DFT results

1. the gas-phase ligand exchange Mo(N(CH3)2)4 + Si2H6 → MoH(N(CH3)2)3 + CH3N(CH3)SiH2SiH3: ωB97X-D3(BJ) r(Mo–N) of the reacting bond in the first reactant 1.93 Å, MBO of the reacting Mo–N bond in reactant 1 0.96, q$_{Hirshfeld}$(Mo) in the first reactant 0.64 e, length of the silicon–hydrogen bond that reacts in the second reactant 1.49 Å, Mayer bond index for the Si-H bond that reacts in the second reactant 0.95, Hirshfeld stockholder charge on the Si atom where the second reactant reacts 0.2 e
2. product complex of the gas-phase protolysis Mo((CH3)3CN)2(N(CH3)2)2 + H2O2 → Mo((CH3)3CN)2(N(CH3)2)(OOH) + HN(CH3)2, 2S+1 = 1: ωB97X-D3(BJ) interatomic distance R(Mo-N) for the bond cleaved during the reaction 3.70 Å, Mo-N MBO (bond broken on reaction) 0.03, interatomic distance R(H-O) for the bond cleaved during the reaction 2.96 Å, H-O MBO (bond broken on reaction) 0.00, d(Mo–O) for the bond formed by the reaction 1.96 Å, Mayer bond index of the Mo-O bond that the reaction creates 1.11